Calculated properties

* HfSiO4 (I41/amd), P on Si's site, charge 0, spin 1/2, about C2 symmetry, nucleus: O with 1 P at 1.68 Å and 2 Hf at 2.12 to 2.17 Å, 1.68 Å from the atom with the most spin, mean of 2 alike: r2SCAN on HSE06 geometries (remark: this charge is never the stable one) quadrupole coupling eQVzz/h of ¹⁷O -4.05 MHz, net spin on the atom (in its Voronoi cell) 0.168 electrons
* hexagonal La2O3 (P-3m1), Al on La's site, charge +1, spin 1/2, about Cs symmetry, nucleus: O with 4 La at 2.38 to 2.44 Å, 2.96 Å from the atom with the most spin, mean of 2 alike: r2SCAN on HSE06 geometries quadrupole coupling eQVzz/h of ¹⁷O -0.66 MHz, net spin on the atom (in its Voronoi cell) 0.026 electrons
* sapphire (aluminium oxide), C_Al center, charge +3, spin 1, about C1 symmetry, nucleus: O with 3 Al at 1.88 to 2.00 Å, with the most spin, mean of 2 alike: r2SCAN on HSE06 geometries quadrupole coupling eQVzz/h of ¹⁷O -10.1 MHz, net spin on the atom (in its Voronoi cell) 0.664 electrons
* HfZrO4 (hafnium zirconate) (Pc), V_O–H_i center, polar orthorhombic phase, Hf and Zr in alternate (001) planes, charge -2, spin 1/2, on the O site with 1 Hf and 2 Zr at a mean 2.11 Å, about C1 symmetry, nucleus: O with 1 Hf at 2.09 Å and 2 Zr at 2.10 to 2.13 Å, 3.59 Å from the atom with the most spin: r2SCAN on HSE06 geometries quadrupole coupling eQVzz/h of ¹⁷O 1.58 MHz, net spin on the atom (in its Voronoi cell) 0.040 electrons
* wurtzite zinc(II) oxide (P63mc), Pt_Zn center, charge +1, spin 1/2, about Cs symmetry, nucleus: O with 4 Zn at 1.97 to 1.98 Å, 5.2 Å from the atom with the most spin, mean of 2 alike: DD-PBE0 on HSE06 geometries quadrupole coupling eQVzz/h of ¹⁷O 0.15 MHz, net spin on the atom (in its Voronoi cell) 0.007 electrons
* monoclinic hafnium dioxide (P21/c), Ni_Hf center, charge +2, spin 1, about C1 symmetry, nucleus: O with 3 Hf at 2.02 to 2.18 Å, 2.76 Å from the atom with the most spin: PBEsol on HSE06 geometries (remark: a lower, rearranged state exists; the sign means little, as η is near 1) quadrupole coupling eQVzz/h of ¹⁷O 1.12 MHz
* m-zirconium oxide, Ge_Zr center, charge -1, spin 1/2, about C1 symmetry, nucleus: O with 1 Ge at 1.84 Å and 2 Zr at 2.10 to 2.17 Å, 1.84 Å from the atom with the most spin: r2SCAN on HSE06 geometries (remark: this charge is never the stable one) quadrupole coupling eQVzz/h of ¹⁷O -4.51 MHz, net spin on the atom (in its Voronoi cell) 0.077 electrons
* alpha-quartz GeO2 (P3121), vacancy of O next to a vacancy of O, charge -1, spin 1/2, about C2 symmetry, nucleus: O with 2 Ge at 1.73 to 1.75 Å, 3.57 Å from the atom with the most spin, mean of 2 alike: r2SCAN on HSE06 geometries quadrupole coupling eQVzz/h of ¹⁷O -7.38 MHz, net spin on the atom (in its Voronoi cell) 0.005 electrons
* MgO (Fm-3m), C on O's site, charge +3, spin 1/2, about Cs symmetry, nucleus: O with 1 C at 1.43 Å and 5 Mg at 2.11 to 2.41 Å, 1.43 Å from the atom with the most spin, mean of 2 alike: r2SCAN on HSE06 geometries (remark: this charge is never the stable one) quadrupole coupling eQVzz/h of ¹⁷O -8.30 MHz, net spin on the atom (in its Voronoi cell) 0.099 electrons
* α-quartz SiO2 (P3221), Sb on Si's site, charge 0, spin 1/2, about C1 symmetry, nucleus: O with 1 Si at 1.63 Å and 1 Sb at 1.99 Å, 1.99 Å from the atom with the most spin: PBEsol on HSE06 geometries (remark: the sign means little, as η is near 1) quadrupole coupling eQVzz/h of ¹⁷O 4.54 MHz
* Si2N2O (disilicon dinitride oxide) (Cmc21), N_O–V_O center, charge 0, spin 1/2, about Cs symmetry, nucleus: O with 2 Si at 1.63 Å, 5.17 Å from the atom with the most spin, mean of 2 alike: r2SCAN on HSE06 geometries quadrupole coupling eQVzz/h of ¹⁷O -5.23 MHz, net spin on the atom (in its Voronoi cell) 0.003 electrons
* beta-gallia, Cr_Ga center, charge +2, spin 1/2, on the Ga site with 4 O at a mean 1.84 Å, about Cs symmetry, nucleus: O with 1 Cr at 1.69 Å and 1 Ga at 2.14 Å, 1.69 Å from the atom with the most spin: r2SCAN on HSE06 geometries (remark: the sign means little, as η is near 1) quadrupole coupling eQVzz/h of ¹⁷O 2.33 MHz